Simulation summary

When VRhO₄ in Cmcm is calculated with r2SCAN+U, the bulk elastic modulus is 107 GPa.

We ran r2SCAN meta-GGA on ordered Na₀.₂Li₀.₈Mg₀.₈Zn₁.₂AlTe₄ in I4̄ and found that its density is 4.37 g/cc, its formation energy ΔEcp relative to the most competing phases is 21 meV atom⁻¹ and its cohesive energy per atom is 2.95 eV atom⁻¹.

We ran r2SCAN+rVV10 on Ag2HgSiTe3Se in Cm and found that its shear modulus is 11 GPa and its modulus of elasticity is 31 GPa.

We ran r2SCAN meta-GGA on Ho₃PON₄ in I4/mcm and found that its bulk elastic modulus is 196 GPa.

When RhSr₂BaBO₂N in P4/nmm is calculated with r2SCAN+rVV10, the volume is 16.6 Å³/atom.

We ran r2SCAN+rVV10 on AgNdCl₄(112̄1) surface in P3 and found that its surface formation energy is 0.44 J m⁻².

When Sr6Mn2Fe2O13 in P4/mmm is calculated with r2SCAN meta-GGA, the density is 5.38 g/cc, the formation energy ΔEcp relative to the most competing phases is 14 meV atom⁻¹ and the cohesive energy per atom is 5.37 eV atom⁻¹.

When Cd₂P₂Se₆ in C2/c is calculated with r2SCAN+rVV10, the enthalpy of formation is -0.36 eV atom⁻¹.

When Sn3GeO6 in R3 is calculated with evGW0, the calculated band gap is 4.48 eV.

When AgNaF₄(102) surface in I4/mcm is calculated with r2SCAN+rVV10, the surface formation energy is 0.55 J m⁻².

We ran r2SCAN+rVV10 on Ba₂H₂Te in I4/mmm and found that its density is 5.08 g/cc, its formation energy ΔEcp relative to the most competing phases is -8 meV atom⁻¹ and its cohesive energy per atom is 3.58 eV atom⁻¹.

We ran r2SCAN meta-GGA on In3TaO7 in C2221 and found that its volume is 12.5 Å³/atom.

When Zr5O6S4 in I4/mmm is calculated with HSE06 hybrid DFT, the calculated minimum vertical gap between the valence and conduction bands is 1.90 eV, the calculated energy gap including spin-orbit interaction is 1.84 eV, the density is 5.78 g/cc and the formation energy ΔEcp relative to the most competing phases is 33 meV atom⁻¹.

When YLa₄ON₄(001) surface in I4/m is calculated with r2SCAN+rVV10, the surface formation energy is 0.88 J m⁻².

When Pb₂Sb₃O₉Br in P3̄ is calculated with r2SCAN+rVV10, the density is 6.67 g/cc, the formation energy ΔEcp relative to the most competing phases is 27 meV atom⁻¹ and the cohesive energy per atom is 4.30 eV atom⁻¹.

When Ga₁₆Ni₇SeS₃₂ in C2/m is calculated with r2SCAN+rVV10, the calculated band gap is 0.63 eV.

When Mn₃Si₂O₂₅P₆ in R3̄ is calculated with r2SCAN+U, the bulk elastic modulus is 69 GPa.

When Sn₃Mg₃Sb₂I₁₂ in P3m1 is calculated with r2SCAN+rVV10, the shear modulus is 9 GPa and the modulus of elasticity is 24 GPa.

When Li2Cu2Mg2PH4Cl9 in P1 is calculated with r2SCAN meta-GGA, the volume is 18.7 Å³/atom.

When AlCa₃NaAs₂Se₂ in P2₁/c is calculated with an optimally tuned hybrid (PBE-based), the tuned short-range Hartree–Fock exchange fraction is 31.9 % and the quadratic spread of the Wannier function used to tune the functional is 3.04 Å².

When HfAc₂Se₅ in Pnma is calculated with r2SCAN meta-GGA, the bulk elastic modulus is 71 GPa.

When the (102) surface of CdGeN2 in I-42d is calculated with r2SCAN meta-GGA, the surface formation energy is 1.72 J m⁻².

When LaZnSbO in P4/nmm is calculated with HSE06 hybrid DFT, the net spin moment is 0.00 μB/atom.

When ordered In₁.₅Al₀.₅O₃ in Cm is calculated with r2SCAN meta-GGA, the enthalpy of formation is -2.09 eV atom⁻¹.

When TiZr₄Ge₃ in I4/mcm is calculated with r2SCAN meta-GGA, the volume is 18.8 Å³/atom.

When Ta₂MnCu₃Cs₆Se₄S₈ in Fddd is calculated with r2SCAN meta-GGA, the density is 4.30 g/cc, the formation energy ΔEcp relative to the most competing phases is 17 meV atom⁻¹ and the cohesive energy per atom is 4.04 eV atom⁻¹.

When MgLiNaSiTe₄ in I4̄ is calculated with r2SCAN+rVV10, the bulk elastic modulus is 23 GPa.

When Mo3Ga2 in P4/mbm is calculated with r2SCAN meta-GGA, the enthalpy of formation is 0.04 eV atom⁻¹.

We ran r2SCAN+rVV10 on Zn₇Mg₅O₁₂ in Pm and found that its calculated minimum vertical gap between the valence and conduction bands is 2.35 eV.

We ran r2SCAN meta-GGA on Al₈Cu₄Y in I4/mmm and found that its shear modulus is 73 GPa and its modulus of elasticity is 180 GPa.

We ran HSE06 hybrid DFT on LaOSe in Cmce and found that its volume is 20.8 Å³/atom.

We ran r2SCAN meta-GGA on MnMoNbZr₃Ge₃ in Immm and found that its mean energy for a set of vacant lattice sites is 2.54 eV.